{"compound": "silver mercury gallium telluride (AgHg2GaTe4)", "space_group": "I-42m", "system": "+2.4% biaxial strain in the (001) plane", "method": "r2SCAN+D3(BJ)-ATM+SOC", "volume [Å³ per atom]": 32.8}